ZnHPO₄·H₂O (#2) was studied in r2SCAN+rVV10, where its shear modulus equals 18 GPa and its Young modulus equals 45 GPa.
Sr₂NiMoO₆ (#87) (gap: HSE06, wavelength: 248, period: 100, width: 30, height: 180) was studied in r2SCAN+U with the gap of HSE06, with independent particles, where its index of refraction of the film at 248 nm equals 2.75 and its k (film, λ = 248 nm) equals 1.60.